Computed values

Within DFT (PBEsol), the neutral ruthenium vacancy (site 1 of 2) in TiRu₂NbO₈ (titanium ruthenium niobium oxide) (space group Cmm2) (24 atoms/cell) is found to have a mean outward displacement of first-shell atoms from the defect site of 0.138 angstrom and a max. displacement of host atoms of 0.285 angstrom.
Within DFT (PBEsol), the neutral lead vacancy in Pb₂ScNbO₆ (lead scandium niobium oxide) (space group Amm2) (30 atoms/cell) is found to have a mean outward displacement of first-shell atoms from the defect site of 0.234 angstrom and a max. displacement of host atoms of 0.678 angstrom.
Neutral antisite niobium on the tantalum sublattice in ordered Ta₀.₅Nb₀.₅WC₂ (space group P3m1) (32 atoms/cell) was studied in DFT (PBEsol), where its mean outward displacement of first-shell atoms from the defect site equals 0.007 angstrom and its max. displacement of host atoms equals 0.043 angstrom.
Within DFT (PBEsol), the neutral oxygen vacancy in 2H-CoAgO₂ (space group P6₃/mmc) (32 atoms/cell) is found to have a mean outward displacement of first-shell atoms from the defect site of -0.203 angstrom and a max. displacement of host atoms of 0.629 angstrom.
The neutral tellurium vacancy (site 1 of 6) in BaZrTe₆ (barium zirconium telluride) (space group Amm2) (32 atoms/cell) was studied in PBE+D3(BJ), where its mean outward displacement of first-shell atoms from the defect site equals -0.122 angstrom and its max. displacement of host atoms equals 0.283 angstrom.
Within DFT (r2SCAN), neutral antisite titanium on the zirconium sublattice in ordered Zr₀.₇₅Ti₀.₂₅C (space group Pm3̄m) (32 atoms/cell) is found to have a mean outward displacement of first-shell atoms from the defect site of -0.051 angstrom and a max. displacement of host atoms of 0.052 angstrom.
Within DFT (PBE), the neutral selenium vacancy in ordered PbSe₀.₂₅S₀.₇₅ (space group Pm3̄m) (32 atoms/cell) is found to have a mean outward displacement of first-shell atoms from the defect site of -0.041 angstrom and a max. displacement of host atoms of 0.041 angstrom.
Neutral antisite aluminum on the arsenic sublattice (site 1 of 2) in ordered In₀.₂Al₀.₈P₀.₆As₀.₄ (space group Cm) (30 atoms/cell) was studied in DFT (r2SCAN), where its mean outward displacement of first-shell atoms from the defect site equals 0.093 angstrom and its max. displacement of host atoms equals 0.150 angstrom.
The neutral ruthenium vacancy in V₂MoRu intermetallic (space group Fm3̄m) (32 atoms/cell) was studied in DFT (r2SCAN), where its mean outward displacement of first-shell atoms from the defect site equals -0.040 angstrom and its max. displacement of host atoms equals 0.040 angstrom.
Within DFT (PBEsol), the neutral tungsten vacancy (next to 4 Ta and 4 W) in D03 W₃Ta (32 atoms/cell) is found to have a mean outward displacement of first-shell atoms from the defect site of -0.048 angstrom and a max. displacement of host atoms of 0.099 angstrom.
Within DFT-LDA, the neutral silicon vacancy (site 2 of 2) in ordered Ge₀.₂₅Si₀.₇₅O₂ (space group C2) (24 atoms/cell) is found to have a mean outward displacement of first-shell atoms from the defect site of -0.261 angstrom and a max. displacement of host atoms of 0.578 angstrom.
Within DFT (PBEsol), neutral antisite phosphorus on the gallium sublattice in InGa₂P₃ (indium gallium phosphide) (space group I4̄m2) (30 atoms/cell) is found to have a mean outward displacement of first-shell atoms from the defect site of 0.033 angstrom and a max. displacement of host atoms of 0.120 angstrom.
Neutral antisite gallium on the ruthenium sublattice in RuRhGa₂ intermetallic (space group Fm3̄m) (32 atoms/cell) was studied in DFT (PBEsol), where its mean outward displacement of first-shell atoms from the defect site equals 0.095 angstrom and its max. displacement of host atoms equals 0.095 angstrom.
Within rVV10, the neutral selenium vacancy in ordered SnS₀.₅Se₀.₅ (space group Pmn2₁) (32 atoms/cell) is found to have a mean outward displacement of first-shell atoms from the defect site of -0.386 angstrom and a max. displacement of host atoms of 0.494 angstrom.
Within DFT (PBEsol), a neutral Ru-on-Al antisite in TiNbRu4Al2 (space group R-3m) (32-atom cell) is found to have a mean outward displacement of first-shell atoms from the defect site of -0.007 angstrom and a max. displacement of host atoms of 0.027 angstrom.
Neutral antisite antimony on the gallium sublattice (site 1 of 3) in ordered Ga₀.₆Al₀.₄As₀.₈Sb₀.₂ (space group Cm) (30 atoms/cell) was studied in DFT (PBE), where its mean outward displacement of first-shell atoms from the defect site equals 0.259 angstrom and its max. displacement of host atoms equals 0.297 angstrom.
Neutral antisite selenium on the sulfur sublattice (site 1 of 3) in ordered MoSe₁.₂₅S₀.₇₅ (space group P1) (24 atoms/cell) was studied in r2SCAN+D3(BJ), where its mean outward displacement of first-shell atoms from the defect site equals 0.022 angstrom and its max. displacement of host atoms equals 0.023 angstrom.
Within DFT (PBEsol), neutral antisite aluminum on the copper sublattice in CuInAlO₄ (copper indium aluminum oxide) (space group R3m) (28 atoms/cell) is found to have a mean outward displacement of first-shell atoms from the defect site of -0.100 angstrom and a max. displacement of host atoms of 0.202 angstrom.
A neutral Si vacancy (site 2 of 2) in MoSi2C3 (space group P3m1) (24-atom cell) was studied in DFT (PBE), where its mean outward displacement of first-shell atoms from the defect site equals 0.210 angstrom and its max. displacement of host atoms equals 0.255 angstrom.
Within rev-vdW-DF2, neutral antisite sulfur on the selenium sublattice (site 2 of 3) in PtZrSSe₃ (space group P3m1) (24 atoms/cell) is found to have a mean outward displacement of first-shell atoms from the defect site of -0.026 angstrom and a max. displacement of host atoms of 0.027 angstrom.
A neutral Mo vacancy in LaMo6S8 (space group R-3) (30-atom cell) was studied in DFT (r2SCAN), where its mean outward displacement of first-shell atoms from the defect site equals -0.024 angstrom and its max. displacement of host atoms equals 0.113 angstrom.
Within DFT (PBE), neutral antisite tellurium on the mercury sublattice in ordered Cd₀.₅Hg₀.₂₅Zn₀.₂₅Te (space group I4̄) (40 atoms/cell) is found to have a mean outward displacement of first-shell atoms from the defect site of 0.168 angstrom and a max. displacement of host atoms of 0.324 angstrom.
Within DFT (PBEsol), the neutral oxygen vacancy (next to 1 Pt and 2 Ru) in RuPtO₄ (ruthenium platinum oxide) (space group Cmmm) (24 atoms/cell) is found to have a mean outward displacement of first-shell atoms from the defect site of -0.129 angstrom and a max. displacement of host atoms of 0.259 angstrom.
The neutral selenium vacancy (site 3 of 3) in ordered Hf₀.₇₅Zr₀.₂₅S₁.₂₅Se₀.₇₅ (space group Pm) (36 atoms/cell) was studied in r2SCAN+D3(BJ), where its mean outward displacement of first-shell atoms from the defect site equals 0.335 angstrom and its max. displacement of host atoms equals 0.371 angstrom.
The neutral sulfur vacancy (site 2 of 3) in 6H-ZnS (36 atoms/cell) was studied in DFT (PBEsol), where its mean outward displacement of first-shell atoms from the defect site equals -0.271 angstrom and its max. displacement of host atoms equals 0.537 angstrom.
Within DFT (r2SCAN), the neutral tungsten vacancy in TiWSi₄ (titanium tungsten silicide) (space group F222) (36 atoms/cell) is found to have a mean outward displacement of first-shell atoms from the defect site of -0.043 angstrom and a max. displacement of host atoms of 0.202 angstrom.
Within rev-vdW-DF2, the neutral molybdenum vacancy in ordered W₀.₅Mo₀.₅Se₂ (space group P6̄m2) (24 atoms/cell) is found to have a mean outward displacement of first-shell atoms from the defect site of -0.056 angstrom and a max. displacement of host atoms of 0.056 angstrom.
The neutral tellurium vacancy (site 1 of 3) in ordered MoSe₀.₅Te₁.₅ (space group P3m1) (24 atoms/cell) was studied in rev-vdW-DF2, where its mean outward displacement of first-shell atoms from the defect site equals -0.046 angstrom and its max. displacement of host atoms equals 0.069 angstrom.
Within DFT (PBE), neutral antisite molybdenum on the zirconium sublattice in Li₂ZrMoO₆ (lithium zirconium molybdenum oxide) (space group R3) (40 atoms/cell) is found to have a mean outward displacement of first-shell atoms from the defect site of -0.132 angstrom and a max. displacement of host atoms of 0.154 angstrom.
Within DFT (PBEsol), neutral antisite tantalum on the aluminum sublattice (next to 8 Al, 2 Nb and 2 Ta) in ordered Ta₀.₅Nb₀.₅Al₃ (space group C2/m) (24 atoms/cell) is found to have a mean outward displacement of first-shell atoms from the defect site of 0.015 angstrom and a max. displacement of host atoms of 0.067 angstrom.
Within DFT (PBEsol), the neutral aluminum vacancy (site 1 of 2) in ordered In₀.₄Al₀.₆P (space group Cm) (30 atoms/cell) is found to have a mean outward displacement of first-shell atoms from the defect site of -0.187 angstrom and a max. displacement of host atoms of 0.305 angstrom.
Neutral antisite selenium on the tellurium sublattice in ordered GaTe₀.₂₅Se₀.₇₅ (space group P3m1) (32 atoms/cell) was studied in PBE+D3(BJ), where its mean outward displacement of first-shell atoms from the defect site equals -0.053 angstrom and its max. displacement of host atoms equals 0.053 angstrom.